According to TM, La₃ZnO (No. 74) has a DOS near E_F (about ±0.4 eV) of 0.735 states/eV per atom. According to HSE03+SOC, a (10-10)-oriented surface of LaScPd₂Ga₂ (No. 164) (3.8 Å film) (remark: doubtful: it includes the strain energy of another functional's geometry) has a specific surface energy of 1.47 J m⁻². According to DD-RSH-CAM, a neutral Al interstitial in FeAlF6 (P-31c) (48-atom cell) has a calculated gap between the highest occupied and lowest unoccupied levels of 4.528 eV, a net spin magnetic moment per cell of 27 μ_B and a largest local spin magnetic moment μ_spin of 4.572 μ_B. According to GGA-PBEsol, a (0001) film of VSn₂ (about 7 Å thick, with Pb for the outermost Sn) has a work function φ of 4.08 eV. According to GGA-PBEsol, N substituting for O (next to 3 Hf) in PbHfO3 (P-1) (1 in 18) (remark: doubtful: it relaxed to a cell whose proportions differ from the given one's by over 8%) has a substitution energy E_sub of 4.81 eV. According to WC, a (100)-oriented surface of AgCuAu₂Sn₂ (No. 71) (7.9 Å film) (remark: doubtful: it includes the strain energy of another functional's geometry) has a specific surface energy of 1.00 J m⁻². At the r²SCAN level, a sulfur-on-arsenic substitution (site 2 of 3) in ordered In₀.₂Ga₀.₈As (No. 119) (1 in 15) shows an a-axis lattice constant of 4.074 Å, a cell length c of 28.89 Å, an average bond length at the dopant site (4 nearest neighbors) of 2.486 Å and an atomic volume change ΔΩ/Ω_0 of 0.564 %. At the WC level, a neutral nitrogen interstitial defect in ordered Zr₀.₅Ti₁.₅Ge (No. 107) (30-atom cell, from the pure elements) (remark: doubtful: it includes the strain energy of another functional's geometry) shows a formation energy E_f of -1.58 eV. At the r²SCAN level, a niobium-on-tungsten substitution (next to 11 Pd and 1 W) in W₃Pd₁₃ (No. 38) (1 in 6) shows a substitution energy E_sub of -1.47 eV. According to r²SCAN+D3(BJ), a sheet of Ta₂W₂O₁₁ (No. 166) (2 layers) has a VBM depth below vacuum of 9.29 eV. According to SCAN+rVV10, a (010) film of LaPTe (about 8 Å thick (on the ordered crystal's own axes), with S for the outermost Te) has an E_vac − E_CBM of 3.81 eV. At the rVV10 level, an arsenic-on-tellurium substitution (site 1 of 2) in Pt₄SSe₅Te₂ (No. 156) (1 in 6) shows a substitution energy E_sub of 0.04 eV.